pristine InP(110), surface In atom (bonded to 3 P, and to N of the adsorbate; 0.2 Å below the adsorbate-free surface's top heavy atom; one of 2 alike) beside reacted Sn(NMe2)4 (split into C6H18N3Sn (on In) and C2H6N (on P)), adsorbed at a surface density of 0.68 × 10¹⁴ per cm² by r2SCAN ΔSCF on r2SCAN+rVV10 geometries (remark: its lab check passed, but had no case like this; other products may be lower) => In 3d5/2 CLS relative to the substrate component -0.01 eV, In 3d5/2 CLS in the initial-state approximation, relative to the substrate peak -0.20 eV, In 3d5/2 final-state shift vs. the substrate line 0.19 eV
uncovered (111) face of In2O3 in its bixbyite form, surface In atom (bonded to 5 O, and to N of the adsorbate; 1.2 Å below the adsorbate-free surface's top heavy atom) beside intact adsorbed SiMe3(NMe2), adsorbed at a surface density of 0.56 × 10¹⁴ per cm² by HSE06 ΔSCF on r2SCAN+rVV10 geometries (remark: its lab check passed, but had no case like this) => In 3d5/2 CLS relative to the substrate component 0.14 eV